Simulation summary

| compound | space group | system | theory | remark | result |
|---|---|---|---|---|---|
| zinc-blende AlP | F-43m | B on P's site, neutral, 2 unpaired electrons, 1e20 defects/cm³ | r2SCAN + T-matrix and Boltzmann transport | this method missed its lab check; leaves out scattering by the defect's spin or reorientation; rough, as its electronic state depends on the k-points | mean phonon-defect scattering rate from the mass change alone (1 THz) 0.018 ns⁻¹; mean phonon-defect scattering rate from the mass change alone (1.5 THz) 0.094 ns⁻¹; mean phonon-defect scattering rate from the mass change alone (2 THz) 0.31 ns⁻¹; mean phonon-defect scattering rate from the mass change alone (3 THz) 1.9 ns⁻¹; mean phonon-defect scattering rate from the mass change alone (4 THz) 9.0 ns⁻¹; mean phonon-defect scattering rate from the mass change alone (6 THz) 27 ns⁻¹ |
| amorphous In-Zn oxide (In:Zn = 2:1) | - | In atom (bonded to 5 O at 2.06 to 2.30 Å), defect-free, quenched sample 7 | r2SCAN with semicore states | such values missed their lab check, which had only other elements; a learned potential made the glass | quadrupole coupling C_Q of ¹¹⁵In 236 MHz |
| ZnO | P6₃mc | Hg substituting for Zn at an undissociated basal screw dislocation, Burgers vector 1/3⟨11-20⟩, line along ⟨11-20⟩, core structure: shuffle set, in the middle of a six-membered ring, one defect per 12.9 Å of line | r2SCAN | - | distance from Hg to its nearest atom (in the bulk, charge 0) 2.23 Å; Löwdin charge of Hg (in the bulk, charge 0) 1.27 e; relaxation volume (in the bulk, charge 0) 9.4 Å³ |
| bare Cu(110) | - | ordered monolayer of the carboxylic acid C19H38O2 (R-COOH → RCOO* + ½ H2, R = octadecyl), 3.72 molecules per nm², 1 per cell | BEEF-vdW on rev-vdW-DF2 geometries | not checked against measurements | work function of the uncoated surface 4.66 eV |
| Si | Fd3̄m | Mg_Si at the 60° perfect dislocation, Burgers vector 1/2⟨110⟩, line along ⟨110⟩, glide plane (111), core structure: glide set, with a 5/7 ring and its core atoms paired along the line, one defect per 15.4 Å of line | r2SCAN | this method missed its lab check | binding energy to the dislocation (positive if they attract, Fermi level 0.21 eV above the valence band) 1.85 eV; binding energy to the dislocation (positive if they attract, Fermi level 0.34 eV above the valence band) 1.79 eV |
| Ge-I | - | C_Ge–V_Ge pair, at the measured lattice, charge -1, spin 1/2, about Cs symmetry, nucleus: Ge with 4 Ge at 2.44 to 2.48 Å, 3.55 Å from the atom with the most spin | PBEsol on HSE06 geometries | sensitive to the k-mesh | net spin on the atom (in its Voronoi cell) 0.033 electrons |
| CH₃C(CH₂)CH₃* dissociation to CH₃C(CH)CH₃* and H* on Mo/Si-terminated t-MoSi₂(110) | - | - | harmonic transition-state theory on rev-vdW-DF2 | this method missed its lab check on barriers | log10 of the forward rate constant in s⁻¹ (200 °C) 8.3; log10 of the forward rate constant in s⁻¹ (300 °C) 9.2; log10 of the forward rate constant in s⁻¹ (400 °C) 9.9; log10 of the backward rate constant in s⁻¹ (300 °C, per site at unit coverages) 9.1; log10 of the reaction probability per collision from the gas (300 °C) -0.1 |
| uncovered GaP(110) substrate | - | recoil ejection of P from the surface, P sitting 2.13 Å below the top atom, 4-fold coordinated to substrate Ga, kicked straight out along the normal, lateral cell area 1.25 nm², 0 K | r2SCAN | not checked against measurements | frozen-atom removal energy (to take neutral P far away with every atom frozen) 7.21 eV |